an O vacancy with added N near the interface of SiO2 on Si(001) (model 3), 0.4 Å into the amorphous SiO2 from interface 1 by HISS (remark: one site in one model; the defect moves or rebonds away from this site; its rebonding leaves an atom further out short of a bond; not checked against measurements) -> binding energy (positive if bound) relative to a free N atom (charge 0 before and after) 6.24 eV, binding energy (positive if bound) relative to a free N atom (Fermi level at the CBM of Si) 6.24 eV